Computed values

alpha-quartz GeO2 (space group P3121, #152), N_O–N_O center, charge -1, spin 1/2, about C1 symmetry, nucleus: Ge with 3 O at 1.74 to 1.76 Å and 1 N at 1.81 Å, 1.81 Å from the atom with the most spin by PBEsol on HSE06 geometries (remark: this charge is never the stable one) -> e²qQ/h of ⁷³Ge 24.5 MHz, spin-up minus spin-down electron count in the atom's Voronoi cell 0.002 electrons